Q: What does r²SCAN give for YScMnNiIr (C2, #5)?
A: The average volume per atom is 18 Å³/atom.

Task: estimate the r²SCAN+U, by a search for non-collinear orders result for Th₂W₂O₇ (Fd-3m, #227).
Answer: total magnetization from a noncollinear calculation 0.00 μB per formula unit